{"compound": "amorphous InGaZnO4", "system": "Zn atom (bonded to 3 O; 3.21 Å from the defect) at an O vacancy holding one H (charge +1; as H on metal; the missing O was bonded to 2 Ga and 1 Zn; nearest metals Zn at 2.2 Å, Ga at 2.2 Å, Ga at 2.4 Å, Zn at 2.8 Å and Ga at 3.2 Å)", "method": "r2SCAN", "remark": "not checked against measurements; a learned potential made the glass; without the cell's charged background, about 0.2 eV higher per unit of positive charge; with the core hole its sign may differ", "Zn 1s BE shift (initial state only) vs. mean Zn BE of the defect-free film [eV]": 0.89, "initial-state Zn 1s core-level binding energy shift relative to the same atom in the defect-free structure [eV]": 0.09}